Computed values

Ibam Ba2ZnAs2(010) with a Fm-3m SrTe(100) overlayer was studied in r2SCAN+rVV10, where its work per unit area to separate the interface into two free surfaces equals 0.774 J m-2, its smallest cross-interface atomic separation equals 3.36 angstrom and its interface dipole potential step ΔV equals 0.834 eV.
Within DFT-r2SCAN, a (301)-oriented surface of Ti8W7 (#136) is found to have a surface energy of 2.6 J m-2.
Within r2SCAN+rVV10, P6_3/mmc Hf2S(0001) with a P2_1/m Nb2Se3(10-1) overlayer is found to have a work per unit area to separate the interface into two free surfaces of 2.86 J m-2, a smallest cross-interface atomic separation of 2.66 angstrom and a ΔΦ (film relative to the substrate) of 0.375 eV.
Fm-3m PmPo(100) with a Cmcm NbB(010) overlayer was studied in r2SCAN+rVV10, where its work per unit area to separate the interface into two free surfaces equals 2.48 J m-2, its smallest cross-interface atomic separation equals 3.01 angstrom and its ΔΦ (film relative to the substrate) equals 0.797 eV.
Within DFT-r2SCAN, Ca3LaAu2 (Pmc21) is found to have a G of 13 GPa and a modulus of elasticity of 34 GPa.
Fm-3m PtSn2(111) with a Pnma Cr3C(010) overlayer was studied in r2SCAN+rVV10, where its work per unit area to separate the interface into two free surfaces equals 3.19 J m-2, its smallest cross-interface atomic separation equals 2.56 angstrom and its ΔΦ (film relative to the substrate) equals 0.294 eV.
Ir(001) on a lithiophosphate-structured Li3PO4(110) substrate was studied in r2SCAN+rVV10, where its interface spacing equals 2.23 angstrom.
Ibam SiSe2(110) deposited on P2_1/c La2Si2O7(001) was studied in r2SCAN+rVV10 with HSE06 band edges, where its valence band offset of the film with respect to the substrate equals 0.883 eV and its conduction band offset of the film with respect to the substrate equals -3.41 eV.
Within r2SCAN+rVV10, F-43m BP(111)B with a R-3m Sb(0001) overlayer is found to have a smallest cross-interface atomic separation of 2.69 angstrom and an interface dipole potential step ΔV of -1.86 eV.
P4_2/mnm SnO2(100) deposited on P2_1/c Ca3WO6(010), fit 2 was studied in r2SCAN+rVV10 with HSE06 band edges, where its valence band offset of the film with respect to the substrate equals 0.462 eV and its conduction band offset of the film with respect to the substrate equals -1.30 eV.
P2_12_12_1 BaSiO3(001) with an I4/mmm WSi2(001) overlayer was studied in r2SCAN+rVV10 (remark: this method failed a lab check: work of separation), where its work per unit area to separate the interface into two free surfaces equals 0.863 J m-2.
Within r2SCAN+rVV10, I-42m Zr3GeO8(101) with a Pnma PtSi(100) overlayer (remark: this method failed a lab check: work of separation) is found to have a work per unit area to separate the interface into two free surfaces of 2.31 J m-2.
Within r2SCAN+rVV10, P-3m1 Pr2O2S(0001) with a P6_3/mmc WS2(0001) overlayer, fit 2 is found to have a work per unit area to separate the interface into two free surfaces of 0.393 J m-2, a smallest cross-interface atomic separation of 2.95 angstrom and an interface dipole potential step ΔV of 0.122 eV.
a Pm-3m TiRu(110) contact to C2/m SrBi2O4(100), fit 2 was studied in r2SCAN+rVV10 with HSE06 band edges (remark: this method failed a lab check: a barrier's change between two metals on one substrate), where its Schottky barrier Φn equals 0.309 eV and its Schottky barrier Φp equals 3.22 eV.
Within r2SCAN+rVV10, Fm-3m Au(111) on R3c LiTaO3(11-20) (remark: this method failed a lab check: work of separation) is found to have a work per unit area to separate the interface into two free surfaces of 0.657 J m-2.
Within r2SCAN+rVV10 with HSE06 band edges, CaFI on MoO3 (remark: unreliable, as it has next to no gap) is found to have a conduction band offset of the top layer with respect to the bottom layer of 4.42 eV.
I41/amd Mo2N(101) on F-43m BP(110) was studied in r2SCAN+rVV10 with HSE06 band edges (remark: this method failed a lab check: a barrier's change between two metals on one substrate), where its Schottky barrier Φn equals 1.05 eV and its Schottky barrier Φp equals 0.904 eV.
Within DFT-r2SCAN, ZrNiGa (#189) is found to have a net spin moment of 0.0 μ_B/atom.
Cmc21 BaMgF4(010) on Amm2 BaTiO3(010) was studied in r2SCAN+rVV10 with HSE06 band edges, where its valence band offset of the film with respect to the substrate equals -3.46 eV and its conduction band offset of the film with respect to the substrate equals 2.49 eV.
C2/m Ta2Te3(20-1) with a Fm-3m Al(100) overlayer was studied in r2SCAN+rVV10, where its work per unit area to separate the interface into two free surfaces equals 0.501 J m-2, its smallest cross-interface atomic separation equals 2.79 angstrom and its ΔΦ (film relative to the substrate) equals -0.607 eV.
Within r2SCAN+rVV10 with HSE06 band edges, R3m InGaZnO4(11-20) deposited on C2/c Ba2ZnO3(001) is found to have a valence band offset of the film with respect to the substrate of -0.911 eV and a conduction band offset of the film with respect to the substrate of -2.39 eV.
I-4 Cu2ZnSnS4(100) with an I4/mcm TiSb2(101) overlayer was studied in r2SCAN+rVV10, where its smallest cross-interface atomic separation equals 2.28 angstrom and its interface dipole potential step ΔV equals -0.499 eV.
P-3m1 Er2O2Se(0001) on R-3m RbTbSe2(11-20), fit 4 was studied in r2SCAN+rVV10, where its work per unit area to separate the interface into two free surfaces equals 0.566 J m-2, its smallest cross-interface atomic separation equals 2.36 angstrom and its interface dipole potential step ΔV equals 0.131 eV.
Within r2SCAN+rVV10, Ni(111) on an ilmenite-structured MgTiO3(0001) substrate (remark: this method failed a lab check: a work of adhesion's change between two substrates) is found to have a reversible work per unit area to separate the interface into two free surfaces of 0.910 J m-2, a work of adhesion (lesser of the work of separation and twice the metal surface energy) of 0.905 J m-2 and a contact angle of 129 degrees.